Ba2CrS4 (Pnma, no. 62) by hybrid DFT (HSE06) → computed smallest direct band-gap energy E_g,dir 1.60 eV
K2Pa2UTe6 (C2/m) by r2SCAN+rVV10 → mean net atomic charge of K from Bader analysis 0.80 e, mean net atomic charge of Pa from Bader analysis 1.82 e, mean net atomic charge of U from Bader analysis 1.67 e, mean net atomic charge of Te from Bader analysis -1.15 e